[r²SCAN+rVV10] CrSCl (#13): ρ = 3.43 g/cm3, decomposition energy (negative if stable) = 63 meV per atom, crystal binding energy relative to isolated atoms = 3.95 eV per atom
[a learned potential, which relaxed it where DFT didn't] ZrRuH (P4/mmm): relaxed volume (MLIP only) = 12.23 Å^3/atom, formation energy from geometry optimization with a machine learning interatomic potential alone = -0.446 eV per atom, energy relative to competing phases after MLIP-only relaxation = 96 meV per atom
[DFT (r2SCAN)] RuReO4 (I41md): E_form = -1.39 eV per atom
[HSEsol] Sn2InCsTe6 (#1): average volume per atom = 38.9 Å^3/atom
[r²SCAN+rVV10] HgNiC2N2 (#5): ρ = 6.05 g/cm3, crystal binding energy relative to isolated atoms = 4.67 eV per atom
[r²SCAN+U] FeLi2O3 (#70): E_form = -1.85 eV per atom
[DFT (r2SCAN)] OsCrBa2O6 (#166): E_form = -2.40 eV per atom
[DFT (r2SCAN)] AuMg7 (#229): ρ = 3.73 g/cm3, decomposition energy (negative if stable) = 101 meV per atom, crystal binding energy relative to isolated atoms = 2.04 eV per atom, density of states at the Fermi energy = 0.30 per eV per atom
[r²SCAN+rVV10] CuI2Cl (Cm): E_form = -0.20 eV per atom
[HSE06+D3] ordered InSb0.5As0.5 (#26): E_form = -0.18 eV per atom
[DFT (r2SCAN)] Lu5LiS8 (#2): calculated smallest valence-to-conduction band separation at the same k-point = 2.24 eV
[r²SCAN+rVV10] NiCuTl2F6 (#127): calculated smallest valence-to-conduction band separation at the same k-point = 1.43 eV
[DFT (PBE)] BeNi3W2 (#194): bulk modulus B0 = 254 GPa
[r²SCAN+rVV10] SrAs (#189): average volume per atom = 30.5 Å^3/atom
[HSE06+D3] HfCdBr6 (#148): average volume per atom = 28.4 Å^3/atom
[DFT (PBE)] Nb7B4C4 (#71): ρ = 7.48 g/cm3, decomposition energy (negative if stable) = -13 meV per atom, crystal binding energy relative to isolated atoms = 7.71 eV per atom, density of states at the Fermi energy = 0.21 per eV per atom